DFT results

When a CuNi(11-20) slab (P-6m2) (6.2 Å slab) is calculated with PET-OMat-S (machine-learned potential), the surface energy is 2.1 J/m².
When a B2 FeTi(110) slab (8.2 Å slab) is calculated with r2SCAN meta-GGA, the surface energy is 2.9 J/m².
We ran DFT (PBE) on a GePd₂Si(100) slab (Pmn2₁) (6.9 Å slab) (remark: doubtful: it includes the strain energy of another functional's geometry) and found that its surface energy is 1.3 J/m².
We ran DFT (PBEsol) on a N₂TaW(100) slab (Pmn2₁) (6.1 Å slab) and found that its surface energy is 1.2 J/m².